At the TM level, neutral antisite lanthanum on the zirconium sublattice in LaZrAs [P4/nmm] (24-atom cell, μ_i = μ_i(pure element)) (remark: doubtful: it includes the strain energy of another functional's geometry) shows an E_f of 0.9 eV.
At the r²SCAN+SOC level, a neutral yttrium-site vacancy (site 2 of 3) in Y5CS5 [P-1] (33-atom cell, μ_i = μ_i(pure element)) (remark: doubtful: it includes the strain energy of another functional's geometry) shows an E_f of 3.9 eV.
At the r²SCAN+SOC level, a neutral Ag-on-Au antisite in AuAg2 [I41/amd] (24-atom cell, Ag-rich) (remark: doubtful: it includes the strain energy of another functional's geometry) shows an E_f of 0.0 eV.
At the optB88-vdW level, a neutral Nb vacancy (site 1 of 3) in SrNb7O9 [P4/mmm] (34-atom cell, from the pure elements) (remark: doubtful: it includes the strain energy of another functional's geometry) shows an E_f of 1.4 eV.
At the vdW-DF2 level, the neutral lithium interstitial in palladinite (PdO) (32-atom simulation cell, O-rich chemical potentials) (remark: doubtful: it includes the strain energy of another functional's geometry) shows an E_f of -0.2 eV.
At the GGA-PBEsol level, a neutral phosphorus-site vacancy in Al6PAs3Sb2 [P3m1] (48-atom cell, μ_i = μ_i(pure element)) shows an E_f of 3.0 eV.
According to PET-OMAD-S (machine-learned potential), the neutral nitrogen interstitial in WRu3Si2 [P4/mmm] (24-atom cell, μ_i = μ_i(pure element)) has an E_f of -0.7 eV.
At the PET-OMAD-S (machine-learned potential) level, a neutral Ti-on-Mo antisite (site 1 of 2) in WTiMo2Te8 [P1] (24-atom cell, from the pure elements) (remark: doubtful: it includes the strain energy of another functional's geometry) shows an E_f of -1.1 eV.